First-principles data

HSE06-D3(BJ)//r2SCAN+rVV10 predicts that the reaction O-Hf(NEtMe)(OH)2* + H2O → O-Hf(OH)3* + HNEtMe (co-reactant's ligand exchange; following O-H* + Hf(NEtMe)4 → O-Hf(NEtMe)3* + HNEtMe and then O-Hf(NEtMe)3* + H2O → O-Hf(NEtMe)2(OH)* + HNEtMe and then O-Hf(NEtMe)2(OH)* + H2O → O-Hf(NEtMe)(OH)2* + HNEtMe; the grafted Hf is bonded to one O and one OH of the surface) on α-cristobalite SiO2(101) with 4.9 single silanols per nm² (1.63 nm² cell) (remark: not checked against measurements) has an E_ads before reaction (negative = bound) of -0.62 eV, a reaction energy from separated reactants to separated products of -0.51 eV, an energy change from separated reactants to products still adsorbed on the surface of -1.52 eV and a ΔE_des of the gaseous product of 1.01 eV.
RPBE//r2SCAN+rVV10 predicts that the reaction Si2Cl6(g) → SiCl3* + SiCl3* (dissociative adsorption) at the two atoms of one dimer (bare Si and bare Si) on otherwise H-terminated Si(001)-(2×1) (A = 2.36 nm² per surface cell) (remark: not checked against measurements) has an E_ads before reaction (negative = bound) of 0.63 eV and an energy of reaction, from isolated reactants to product of -1.31 eV.